Compound & Space group & System & Functional & Electron work function [eV] \\
\hline
(0001)-oriented Ti$_{2}$P$_{3}$ surface & P6$_{3}$/mmc & - & r2SCAN meta-GGA & 5.29 \\
Ni2PtSi6 & Immm & (031) surface, no spin & DFT-LDA & 4.67 \\
(110)-oriented V$_{2}$TcSi surface & F-43m & - & DFT (PBEsol) & 4.57 \\
(100)-oriented Bi$_{2}$Mn$_{3}$InO$_{11}$ surface & Pn-3 & - & r2SCAN meta-GGA & 5.79 \\
(11-20)-oriented LaFe$_{3}$Pt$_{2}$ surface & P6/mmm & - & r2SCAN meta-GGA & 3.67 \\
(110)-oriented Ti$_{8}$N$_{9}$ surface & I4/mmm & - & r2SCAN meta-GGA & 3.38 \\
AcRhSi3 & C2/m & (310) surface & r2SCAN meta-GGA & 3.70 \\
Co3 Er1 Si2 & Imma & (101) facet, no spin & r2SCAN meta-GGA & 4.53 \\
(100)-oriented K$_{4}$SnO surface & F-43m & - & r2SCAN meta-GGA & 2.02 \\
MgPd2Sb & Fm-3m & (110) surface & r2SCAN meta-GGA & 4.29 \\
(310)-oriented W$_{2}$FeB$_{2}$ surface & Immm & - & r2SCAN meta-GGA & 4.77 \\
(001)-oriented Ti$_{4}$Os$_{5}$Ge surface & P2$_{1}$/m & - & r2SCAN meta-GGA & 4.15 \\
(331)-oriented Os$_{2}$TaAl surface & Fm-3m & - & r2SCAN meta-GGA & 4.67 \\
(0001)-oriented Na$_{5}$Bi$_{6}$Te$_{12}$ surface & P-3m1 & - & r2SCAN+rVV10 & 5.80 \\
(001)-oriented Ti$_{2}$GaN surface & Cmcm & - & r2SCAN meta-GGA & 3.69 \\
(001)-oriented W$_{2}$GeSi$_{3}$ surface & P4/nmm & - & r2SCAN meta-GGA & 4.53 \\
(01-11)-oriented MgPt$_{2}$Al$_{2}$ surface & P-3m1 & - & r2SCAN meta-GGA & 4.04 \\
(10-10)-oriented UTaC$_{2}$ surface & P6$_{3}$/mmc & - & r2SCAN meta-GGA & 2.93 \\
Tm2Ru3Ge5 & Ibam & (101) surface & r2SCAN meta-GGA & 4.19 \\
(0001)-oriented α-tantalum hemicarbide surface & P-3m1 & - & r2SCAN meta-GGA & 4.95 \\
(010)-oriented CrB-type yttrium monosilicide surface & - & - & r2SCAN meta-GGA & 2.32 \\
(111)-oriented MnP-type rhodium germanide surface & - & - & r2SCAN meta-GGA & 4.44 \\
Ta2W3Re2Al2 & I4/mmm & (001) surface & r2SCAN+rVV10 & 3.63 \\
(10-14)-oriented ThPaC$_{2}$ surface & R-3m & - & r2SCAN+rVV10 & 2.34 \\